{"formula": "orthorhombic CPRu2Y (100)", "sg": "Cmcm", "case": "3.7 Å slab", "xc": "r2SCAN", "density of states within about 0.2 eV of the Fermi level [states/eV per atom]": 0.439}
{"formula": "monoclinic Bi3Sb2Te2 (100)", "sg": "C2/m", "case": "7.2 Å slab", "xc": "r2SCAN", "density of states within about 0.2 eV of the Fermi level [states/eV per atom]": 0.564}
{"formula": "Zr4TiZn", "sg": "Cmmm", "xc": "r2SCAN", "density of states within about 0.2 eV of the Fermi level [states/eV per atom]": 1.165}
{"formula": "hexagonal Cu3Zr (0001)", "sg": "P63/mmc", "case": "8.4 Å slab", "xc": "HISS", "density of states within about 0.2 eV of the Fermi level [states/eV per atom]": 0.604}
{"formula": "tetragonal RhW (110)", "sg": "P4/mmm", "case": "7.7 Å slab", "xc": "PBEsol", "density of states within about 0.2 eV of the Fermi level [states/eV per atom]": 1.045}
{"formula": "cubic Al2IrRh (110)", "sg": "Fm-3m", "case": "10.5 Å slab", "xc": "r2SCAN", "density of states within about 0.2 eV of the Fermi level [states/eV per atom]": 0.377}
{"formula": "trigonal CoRu2", "sg": "P-3m1", "xc": "PBEsol+SOC", "density of states within about 0.2 eV of the Fermi level [states/eV per atom]": 1.347, "largest spin moment on one atom [μB]": 0.882, "largest orbital moment on one atom, in size [μB]": 0.053}
{"formula": "tetragonal Al4Ir2NiRu (110)", "sg": "P4mm", "case": "10.5 Å slab", "xc": "PBEsol", "density of states within about 0.2 eV of the Fermi level [states/eV per atom]": 0.435}
{"formula": "tetragonal Co5Ni4Pt4 (101)", "sg": "I4/m", "case": "10.2 Å slab", "xc": "PBEsol", "density of states within about 0.2 eV of the Fermi level [states/eV per atom]": 1.272, "spin polarisation near the Fermi level [%]": -69.27, "largest spin moment on one atom [μB]": 2.005}
{"formula": "tetragonal IrRu2Si3 (110)", "sg": "P4/mmm", "case": "4.2 Å slab", "xc": "TM", "remark": "doubtful", "density of states within about 0.2 eV of the Fermi level [states/eV per atom]": 0.591}
{"formula": "trigonal Co4CuNi", "sg": "P3m1", "xc": "vdW-DF", "density of states within about 0.2 eV of the Fermi level [states/eV per atom]": 0.989, "spin polarisation near the Fermi level [%]": -68.61, "largest spin moment on one atom [μB]": 1.610}
{"formula": "trigonal HfN4Nb2Zr", "sg": "P3m1", "xc": "r2SCAN+D3(BJ)-ATM", "density of states within about 0.2 eV of the Fermi level [states/eV per atom]": 0.267}
{"formula": "ZrTiN2", "sg": "I41/amd", "case": "(001) surface, 10.9 Å film", "xc": "HSE06", "density of states within about 0.2 eV of the Fermi level [states/eV per atom]": 0.334}
{"formula": "TiV3", "sg": "P4/nmm", "xc": "LDA", "density of states within about 0.2 eV of the Fermi level [states/eV per atom]": 1.773}
{"formula": "rhombohedral Au3InSn3 (0001)", "sg": "R-3", "case": "11.9 Å slab", "xc": "r2SCAN+SOC", "density of states within about 0.2 eV of the Fermi level [states/eV per atom]": 0.398}
{"formula": "orthorhombic Ca2IrLa (100)", "sg": "Pnma", "case": "11.3 Å slab", "xc": "PBEsol", "density of states within about 0.2 eV of the Fermi level [states/eV per atom]": 1.052}
{"formula": "tetragonal GeMoSi (110)", "sg": "P4/mmm", "case": "9.2 Å slab", "xc": "HSE06", "density of states within about 0.2 eV of the Fermi level [states/eV per atom]": 0.286}
{"formula": "tetragonal PtRh (110)", "sg": "I41/amd", "case": "8.2 Å slab", "xc": "HSE12s", "density of states within about 0.2 eV of the Fermi level [states/eV per atom]": 1.027}
{"formula": "monoclinic BiSc6Se3 (100)", "sg": "P21/m", "case": "10.0 Å slab", "xc": "PBEsol", "density of states within about 0.2 eV of the Fermi level [states/eV per atom]": 0.788}
{"formula": "tetragonal AlHf2", "sg": "I4/mcm", "xc": "BLYP", "density of states within about 0.2 eV of the Fermi level [states/eV per atom]": 1.103}
{"formula": "YbF3", "case": "(010) film, about 10 Å thick, with H for the outermost F", "xc": "PBEsol", "remark": "4f levels left out", "density of states within about 0.2 eV of the Fermi level [states/eV per atom]": 4.926}
{"formula": "AlAu3Ga2", "case": "(001) slab, thickness ≈ 10 Å, indexed as {001} in the underlying tetragonal cell, Ag substituted for the outermost Au", "xc": "HSE12", "density of states within about 0.2 eV of the Fermi level [states/eV per atom]": 0.156}
{"formula": "Hf2N", "sg": "Pnnm", "case": "(010) surface, 8.2 Å film", "xc": "r2SCAN", "density of states within about 0.2 eV of the Fermi level [states/eV per atom]": 0.770}
{"formula": "orthorhombic TiW (110)", "sg": "Cmme", "case": "5.1 Å slab", "xc": "BEEF-vdW", "density of states within about 0.2 eV of the Fermi level [states/eV per atom]": 1.592}